When the gas-phase dissociative electron attachment e⁻ + NEt2 → CH3CH2NCH2 + CH3⁻ (parent molecule: diethylaminyl radical) is calculated with PBE0-D3(BJ)//ωB97X-D3(BJ) (remark: not checked against measurements), the thermochemical onset at 0 K is 1.25 eV.